Compound & Space group & Theory & Density of electronic states g(E) within roughly 0.2 eV on either side of the Fermi level [states/eV per atom] \\
\hline
Ga2Al2AsSb3 & P3m1 & vdW-DF3-opt2 & 0.037 \\